Calculated properties

| Crystal | Symmetry | Method | Shear modulus [GPa] | Young's modulus [GPa] |
|---|---|---|---|---|
| orthorhombic O4SnTi | Pmma | r²SCAN+U | 54.2 | 148 |
| rhombohedral CuH4NO3S | R-3 | r²SCAN+U | 18.2 | 48 |
| Cu3Au-type Ni3Sn | - | PBEsol | 87 | 228 |
| tetragonal Nb4O10Ta9 | P4/mmm | r²SCAN | 113 | 295 |
| orthorhombic Se4Tl3V | Pnma | r²SCAN | 6 | 16 |
| tetragonal ordered SrLaHg0.5Zn0.5Tl | P-4m2 | r²SCAN | 23 | 59 |
| tetragonal N4NiSc4 | I4/mmm | r²SCAN | 133 | 327 |
| Fe2OsBe2Si3 | P4/mmm | r²SCAN | 176 | 414 |
| orthorhombic MnNiO6Pt2 | Cmmm | r²SCAN+U | 76 | 203 |
| tetragonal Be2C3Si2 | P42/nmc | r²SCAN | 201 | 457 |
| InAlO3 | Pna21 | r²SCAN | 72 | 187 |
| orthorhombic ordered Hg0.5Zn0.5Te | Ibam | r²SCAN+rVV10 | 15 | 37 |
| trigonal Be13MgTe14 | P3 | r²SCAN | 38 | 93 |
| tetragonal LiSi (lithium monosilicide) | I41/a | r²SCAN | 40.6 | 98 |
| NiPt3O4 | Cmmm | r²SCAN+U | 49 | 136 |
| CHf2Tl MAX phase | - | r²SCAN | 93 | 228 |
| Ga5P3Se3 | Pmc21 | r²SCAN+rVV10 | 37 | 93 |
| triclinic Be4Fe3O24Si6Zn5 | P1 | r²SCAN+U | 48 | 129 |
| cubic Nb2ReRu | Fm-3m | r²SCAN | 107 | 282 |
| W4PCl11 | C2/m | r²SCAN+U+rVV10 | 8 | 21 |
| trigonal AlBe2KO4 | P-3m1 | r²SCAN | 119 | 289 |
| rhombohedral AgGeScSe3 | R3m | r²SCAN | 20 | 54 |
| WMo3Se8 | P-6m2 | r²SCAN+rVV10 | 36 | 86 |
| orthorhombic BaPbSr | Pnma | r²SCAN | 15 | 37 |